Computed values

Within transition-state theory on r2SCAN+rVV10, the ligand transfer O* + SiF4 → O-SiF3* + F*, which hands F to a top Si atom (originally bonded to 4 O) on a-SiO2 with 1.4 free OH/nm² (1.45 nm² cell) (remark: not checked against measurements; one patch of a glass that a learned potential made; the site is in a strained three-membered ring; the surface is metastable, as it has a lower form) is found to have a lg(r/s⁻¹) per free surface site at 150 °C, starting from the gas at a pressure of 1 Torr of -4.7, a lg(r/s⁻¹) per free surface site at 250 °C, starting from the gas at a pressure of 1 Torr of -3.6, a lg(r/s⁻¹) per free surface site at 350 °C, starting from the gas at a pressure of 1 Torr of -2.8, a log10 of the rate constant (s⁻¹) from the adsorbed state at 150 °C of 0.4, a log10 of the rate constant (s⁻¹) from the adsorbed state at 250 °C of 2.5 and a log10 of the rate constant (s⁻¹) from the adsorbed state at 350 °C of 4.0.